{"formula": "rhombohedral CsGeI3", "xc": "HSE06 with spin-orbit coupling", "αR (VBM, HSE06) [eV Å]": 0.10, "HSE06 overall share of conduction-band-edge spins along a single axis [%]": 50, "HSE06 lowest direct band gap minus fundamental band gap, both including spin–orbit coupling [eV]": 0.01, "overall proportion of VBM spin polarization along one axis from HSE06 [%]": 50, "valley splitting Δv of the valence band edge at the HSE06 level [meV]": 0.000}
{"formula": "KCuAl2Se4", "sg": "No. 40", "xc": "r2SCAN+rVV10", "electron density-of-states effective mass [m₀]": 0.25, "electron effective mass in the lightest direction [m₀]": 0.24, "effective electron mass mn* in the direction of largest mass [m₀]": 0.29, "splitting between the lowest and next conduction bands at the conduction band minimum [eV]": 0.46, "valence-band DOS effective mass [m₀]": 2.16, "effective hole mass mh* along the direction of smallest mass [m₀]": 0.30}
{"formula": "In2SiS4", "sg": "No. 23", "xc": "HSE", "calculated electronic band gap [eV]": 2.45}
{"formula": "Mg3CdTa2O9", "sg": "No. 158", "xc": "r²SCAN", "calculated density [g/cm³]": 6.74, "E_hull (compound itself excluded from the hull) [meV atom⁻¹]": 9, "energy of cohesion [eV per atom]": 6.04}
{"formula": "YPtP", "sg": "No. 187", "xc": "r²SCAN", "calculated density [g/cm³]": 9.16, "energy of cohesion [eV per atom]": 5.91, "total density of states (TDOS) at EF [per eV per atom]": 0.356}
{"formula": "AgTiF5", "sg": "No. 71", "xc": "r2SCAN, of the electrons alone, at long wavelengths", "index of refraction": 1.688, "birefringence δ": 0.157}
{"formula": "CsYZnSe3", "sg": "No. 63", "xc": "r2SCAN+rVV10", "static dielectric constant ε0": 10.2}
{"formula": "KBF4", "sg": "No. 216", "xc": "r²SCAN", "calculated density [g/cm³]": 2.26, "E_hull (compound itself excluded from the hull) [meV atom⁻¹]": 59, "energy of cohesion [eV per atom]": 4.95, "experiment": "KBF4 (Pnma): density 2.505 g/cm³ (293 K)"}
{"formula": "RbBa2LuSi2O8", "sg": "No. 15", "xc": "r2SCAN, Reuss's bound at 300 K", "BR (300 K, r2SCAN) [GPa]": 84.9}
{"formula": "Na2PtH3", "sg": "Immm", "xc": "GGA-PBEsol", "cell volume per atom [Å3/atom]": 12.6}
{"formula": "ordered Cs0.5Rb0.5PS3", "sg": "No. 44", "xc": "HSE", "enthalpy of formation [eV per atom]": -0.78}
{"formula": "Ag3GaI4", "sg": "Pm-3m", "xc": "r2SCAN+rVV10", "calculated density [g/cm³]": 6.44, "E_hull (compound itself excluded from the hull) [meV atom⁻¹]": 123, "energy of cohesion [eV per atom]": 2.53, "total density of states (TDOS) at EF [per eV per atom]": 0.05}